Computed values

At the SevenNet-0+D3(BJ) (machine-learned potential) level, tetragonal Y2VAsO8 in I-4m2, No. 119 shows a second-order elastic constant C44 of 47.48 GPa, a ν_VRH of 0.340, a longitudinal sound velocity vl (polycrystalline) of 6.625 km/s, a polycrystalline shear wave velocity of 3.262 km/s and a Debye temperature derived from elastic moduli of 458.4 K. According to r²SCAN, orthorhombic Al4PAsSb2 in Pmm2, No. 25 has a lattice parameter along the a axis of 4.151 Å, a lattice parameter b of 8.303 Å and a length of lattice vector c of 5.888 Å. According to r²SCAN, the rhombohedral cadmium sulfide (11-20) surface in R3m, No. 160 (film thickness 10.3 Å) has an electron affinity (EA) of 4.2 eV. Experiment gives CdS (P63mc) an electron affinity of 4.5 eV. At the r²SCAN level, monoclinic Cs2Tl3IBr4 in Cm, No. 8 (remark: doubtful) shows a directional harmonic mean hole mass ⟨1/mh*⟩⁻¹ of 1.160 m_e. According to LDA, Ru_W in monoclinic zinc tungstate in P2/c, No. 13 (1 out of 4) has a net spin magnetization integrated over the cell of 2 μB and a largest single-site spin moment (m_max) of 1.074 μB. At the r2SCAN+D3(BJ) level, V_Te^{0} (site 4 of 4) in monoclinic Zr3TiTe8 in C2/m, No. 12 (24 atoms per supercell) shows a density of electronic states g(E) within roughly 0.4 eV on either side of the Fermi level of 0.464 states/eV per atom. According to PBEsol+DMFT, trigonal CoAg2Cu3 in P-3m1, No. 164 has a largest lasting magnetic moment of any d shell in the paramagnetic regime of 1.219 μB, a highest instantaneous on-site magnetic moment of the d electrons of 1.731 μB and a mass enhancement factor of 3.269. At the PBEsol level, the orthorhombic Y2CuSe (100) surface in Cmcm, No. 63 (film thickness 11.6 Å) shows a calculated band gap of 0.0 eV. According to PBEsol+D3(BJ), orthorhombic BaAu2SiSe4 in I222, No. 23 has a directional harmonic mean hole mass ⟨1/mh*⟩⁻¹ of 0.479 m_e. At the LDA level, the monoclinic Ta3NbV (100) surface in C2/m, No. 12 (film thickness 6.6 Å) shows a density of electronic states g(E) within roughly 0.2 eV on either side of the Fermi level of 1.461 states/eV per atom. According to MGGAC, the tetragonal HfTi2Si2 (100) surface in P4/mbm, No. 127 (film thickness 3.4 Å) has a work function of 4.1 eV. At the HSE06 level, Mg_Pt in fcc platinum (1 out of 27) shows an energy of substitution of -3.1 eV. At the SevenNet-l3i5 (machine-learned potential) level, a neutral S-on-Pb antisite (next to 5 S and 1 Se) in Pb4S3Se in Fmm2 (32-atom cell, from the pure elements) shows a defect formation enthalpy ΔHf of 2.5 eV. At the r²SCAN level, Cr substituting for Y in YNiO3 in Pnma (1 in 8) (remark: doubtful: the result may have an error that comes from the set-up or the analysis) shows a doped-site bond distance d_avg, averaged over the 8 nearest neighbours of 2.248 Å. At the PBEsol+DMFT level, the monoclinic silver nickelate (100) surface in C2/m, No. 12 (film thickness 10.4 Å) shows a calculated band gap of 0.0 eV. At the r²SCAN level, MgLa2Rh3Ga4 in P-4m2 shows a calculated band gap of 0.0 eV. According to PBEsol, hexagonal Ca3Mg4 in P63/m, No. 176 has a density of electronic states g(E) within roughly 0.4 eV on either side of the Fermi level of 0.815 states/eV per atom. According to PBEsol, a neutral In vacancy (site 3 of 3) in In3Al5N8 in Cm (48-atom cell, from the pure elements) has a defect formation enthalpy ΔHf of 6.2 eV. At the SevenNet-0 (machine-learned potential) level, the tetragonal Sc4SiSe3 (100) surface in I4/mmm, No. 139 (film thickness 10.8 Å) shows an E_surf of 0.5 J m⁻². At the HSE12s+SOC level, a two-dimensional crystal of monoclinic Hf2ZrS4Te2 in C2/m, No. 12 (1 ML) shows a calculated band gap of 0.5 eV. According to PBEsol, H_i^{0} in triclinic Al7P3As4 in P1, No. 1 (supercell size: 28 atoms, reference: pure elements) has a defect formation enthalpy ΔHf of 1.6 eV. According to PBEsol, V_Ni^{0} (site 4 of 5) in tetragonal Ni14GaAl in P4/mmm, No. 123 (32 atoms per supercell) has a density of electronic states g(E) within roughly 0.4 eV on either side of the Fermi level of 1.334 states/eV per atom, a spin polarization P close to the Fermi level of -39.63 %, a net spin magnetization integrated over the cell of 10.63 μB and a largest single-site spin moment (m_max) of 0.568 μB. According to r²SCAN, Pd_Ga^{0} (5-fold site) in tetragonal Y2Pd4Ga3Ge in P-4m2, No. 115 (30 atoms per supercell) has an average displacement of first-nearest-neighbor atoms away from the defect site of 0.082 Å and a maximum host-atom displacement of 0.521 Å. According to r²SCAN, the rhombohedral Sr2AsI (11-20) surface in R-3m, No. 166 (film thickness 18.2 Å) has an E_vac − E_VBM of 3.6 eV.